Q: What does harmonic transition-state theory on rev-vdW-DF2 give for the reaction MoCp(CO)2(NO)* + O* → MoCp(CO)(NO)* + CO2* on Mo(111) (remark: this method missed its lab check on barriers; a much lower path may exist; the path's real top is probably higher; only an estimate, as no saddle converged)?
A: The log10 of the reverse rate constant in s⁻¹ at 300 °C, per site at unit coverages is -7.6.

Q: What does one-shot HSE06 on r2SCAN+rVV10 orbitals and geometries give for a vacuum-separated Hf₀.₅Zr₀.₅O₂ (011) slab containing 8 cation planes and constructed from the non-centrosymmetric orthorhombic structure (space group Pca2_1) (polar axis: c, ordering: alternate Hf and Zr planes, adsorbate loading per face: 3 HCl per 37 Å²) (remark: not checked against measurements; it may have no barrier to the lower form; some molecules are loosely bound and turn easily; sensitive to the arrangement of H; only metastable; the k-mesh can miss a band edge)?
A: The ionisation energy E_I on the P+ side is 7.52 eV, the χ (P⁻ surface) is 4.04 eV and the computed band gap (counting any surface states) is 4.10 eV.

Q: What does r²SCAN give for an O atom (bonded to 4 In at 2.07 to 2.23 Å) in glassy In₂O₃ (pristine, quenched model 6) (remark: such values missed their lab check; a learned potential made the glass)?
A: The nuclear quadrupole coupling constant C_Q of ¹⁷O is -3.17 MHz and the η_Q is 0.36.

Q: What does RPBE + harmonic transition-state theory on rescaled r2SCAN geometries and vibrations give for interstitial N diffusion in V₂AlC (P6₃/mmc) (slowest direction, parallel to [001]) (remark: not checked against measurements; one saddle of the network is mostly a move of host atoms, with an assumed prefactor; most of the impurity would be trapped at vacancies, so a measured diffusivity would be lower)?
A: The log10 diffusivity (m²/s, T = 100 °C) is -53.6, the log10 diffusivity (m²/s, T = 400 °C) is -32.1, the log10 diffusivity (m²/s, T = 800 °C) is -22.1, the apparent activation energy of the diffusion coefficient at 400 °C is 3.57 eV and the log₁₀[D₀/(m² s⁻¹)] at 400 °C is -5.3.

Task: estimate the ωB97M-V/SMD//B3LYP-D4 result for the second transition state in the aqueous cleavage of the Si-C bond of SiF3-CH2F (a cluster model of a low-k film, as made or after a plasma) by F⁻ (3 further explicit waters, etchant at 1 mol/L, associative path; at this point: Si-O forms).
Answer: Wiberg bond order between the central Si and the leaving C 0.73, net atomic charge of the silicon centre from intrinsic atomic orbitals 1.93 e, net atomic charge of the leaving C from IAO population analysis -0.38 e and bond order (Wiberg) of the nascent Si–O bond 0.08

Q: What does r²SCAN give for an O vacancy with added N near the interface of amorphous Hf0.5Zr0.5O2 on amorphous SiO2 (1.2 Å into the amorphous Hf0.5Zr0.5O2 from interface 1) (remark: one site in one model; the defect moves or rebonds away from this site; includes a wider rearrangement of the stack; an unsure charge correction; the same calculation in HSE06 missed its lab check)?
A: The (+4/-1) charge transition level above the a-Hf₀.₅Zr₀.₅O₂ VBM is 1.57 eV.

Task: estimate the transition-state theory on rev-vdW-DF2//r2SCAN+rVV10 result for the reaction F* + H* → HF(g) (recombinative desorption) at facing atoms of two dimer rows (Ge-F and Ge-H) on otherwise H-covered Ge(001)-2×1 (2.56 nm² cell) (remark: r2SCAN+rVV10 missed its lab check on barriers; a state with two lone dangling bonds may have a lower, spin-polarized form).
Answer: base-10 logarithm of the barrier-crossing rate constant in s⁻¹ at 300 °C -1.5, base-10 logarithm of the barrier-crossing rate constant in s⁻¹ at 400 °C 0.7 and base-10 logarithm of the barrier-crossing rate constant in s⁻¹ at 500 °C 2.4

Task: estimate the HSE06 result for La at the Al position adjacent to Si at the Al position in sapphire (Al₂O₃) (charge 0, spin 1/2, about C1 symmetry, nucleus: La with 9 O at 2.09 to 2.97 Å, part of the defect, 2.94 Å from the atom with the most spin) (remark: this charge is never the stable one; the isotropic part lacks core polarization).
Answer: ¹³⁹La isotropic hyperfine coupling constant 41.3 MHz and b(¹³⁹La) (A∥ = a_iso + 2b) 4.17 MHz

Q: What does r2SCAN+rVV10//rev-vdW-DF2 give for the reaction Rh(CH3C(O)CHC(CH2)O)(CO)2* → Rh(CO)2* + CH3C(O)CHC(CH2)O* on Rh(100) (remark: this method puts whole depositions too far uphill)?
A: The reaction energy at infinite separation of the adsorbed species is -0.13 eV.

Q: What does r2SCAN+rVV10 give for the reaction O-H* + O-Si(SiCl3)Cl2* → (O)2Si(SiCl3)Cl* + HCl (later ligand exchange; following O-H* + Si2Cl6 → O-Si(SiCl3)Cl2* + HCl; the grafted Si is bonded to one OH of the surface; SiCl3 = trichlorosilyl) on hydroxylated monoclinic HfO2(-111), with 2.3 terminal OH and 2.3 bridging OH per nm² (1.31 nm² cell) (remark: a surface group had already gained or lost an atom, unlike in the equation; the starting fragment isn't quite the equation's)?
A: The change in outward dipole moment per cell from the pre-reaction to the post-reaction surface (any gaseous product removed) is -0.13 e Å.

Task: estimate the detailed balance with unit sticking on r2SCAN+rVV10//rev-vdW-DF2 result for RuO₄ on the Al/Ru-terminated (110) surface of RuAl (remark: the same calculation in rev-vdW-DF2 missed its lab check on binding energies; the slab's lower magnetic state isn't used).
Answer: log10 k_des (s⁻¹) at 200 °C -57.2, log10 k_des (s⁻¹) at 300 °C -44.2 and log10 k_des (s⁻¹) at 400 °C -35.1

Task: estimate the HISS result for Si at the La position in hexagonal La₂O₃ (P3̄m1) (M_tot = 1 μ_B at q = 0, M_tot = 0 μ_B at q = -1, metastable state at q = -1) (remark: one charge is never the lowest (negative U); depends on the cell's size; the host also self-traps holes; such values missed their lab check).
Answer: vertical photoluminescence energy for hole capture at charge -1 4.74 eV